First-principles data

RPBE run on MnCu6La4S10 (P-1, no. 2) finished: calculated Eg^dir = 1.36 eV
LC-ωPBE run on InNd4SbS9 (P43212, no. 96), at the r²SCAN equilibrium geometry (remark: 4f levels left out) finished: calculated Eg^dir = 7.92 eV
DFT (r2SCAN) run on strontianite (SrCO3) (Pnma) finished: calculated Eg^dir = 5.14 eV
an optimally tuned hybrid with spin-orbit coupling run on TiCu3LiS4 (P-43m, no. 215), at the r²SCAN equilibrium geometry finished: calculated Eg^dir = 3.27 eV